Calculated properties

r2SCAN+rVV10 predicts that the etch step (*Si)3Si• + HBr(g) → (*Si)3SiBr + H(g) (the dangling bond taking Br from HBr) on Si(111) with a monolayer of H (one on each outermost Si atom) (simulation cell of 1.15 nm²) has a Si-Br distance at the transition state (a bond that the reaction forms) of 2.37 Å, a scissile Br–H bond length in the transition structure of 1.89 Å and a TS imag. freq. (lower limit) of 362 cm⁻¹.